r²SCAN+rVV10 predicts that Bi2TeS2 in Pnma has a volume per atom of 28.8 A^3/atom.

r²SCAN+U predicts that NiCu3O4 in P-1 has a volume per atom of 10.1 A^3/atom.